amorphous SiO$_2$ (4.1 F nm⁻²), ligand transfer F* + AlH(CH3)2 → H* + AlF(CH3)2, which hands H to a top Si atom (originally bonded to 3 O and 1 F), 1.45 nm² cell
functional: ωB97M-V//r²SCAN+rVV10
remark: not checked against measurements; one patch of a glass that a learned potential made; the surface is metastable, as it has a lower form
ΔE$_{ads}$ before reaction (negative if bound): -0.70 eV
ΔE$_{rxn}$ (separated reactants → separated products): -0.51 eV
E(adsorbed products) − E(separated reactants): -0.76 eV
desorption energy of the volatile product: 0.25 eV